Formula  Space group  Method  Remark  Computed onset above band gap [eV]  Onset of direct absorption at 10 per μm [eV]  Direct absorption at 589 nm [per μm]  Efficiency of an ideal solar cell 0.5 μm thick by direct absorption [%]
Tl₃BiPu₂Se₆  C2/m, no. 12  r²SCAN+rVV10 shifted to the HSE06 gap  -  0.11  2.56  3.1  27.4
PbAc₂I₂  R-3m, no. 166  r²SCAN shifted to the HSE06 gap + spin-orbit coupling  -  0.32  0.81  14  8.8
Nd3CoGaS7  P63  r²SCAN shifted to the HSE06 gap  4f levels left out  0.18  3.45  0.63  17.1
PbOsF6  P-1  r²SCAN shifted to the HSE06 gap  -  0.07  5.76  0.00  6.6
Ba₂Pu₂O₇  Imma, no. 74  r²SCAN shifted to the HSE06 gap  -  0.10  3.68  0.00  5.5
Sc4O4S3  Amm2  r²SCAN shifted to the HSE06 gap  -  0.85  3.50  0.00  1.7
FrHgF₄  C2/c, no. 15  r²SCAN shifted to the HSE06 gap  -  0.02  2.28  0.00  11.6
YCuZnAs₂  P3m1, no. 156  r²SCAN shifted to the HSE06 gap  -  0.86  1.80  46  6.6